DD-r²SCAN predicts that the V_O defect in monoclinic HfO2 (O site with 4 Hf ligands, mean bond length 2.20 Å, net spin moment 1 μB when the charge is +1 and 0 μB when it is 0, metastable geometry at charge +1) (remark: such values missed their lab check) has a PL band width W(0 K) for electron capture by the +1 state of 0.49 eV.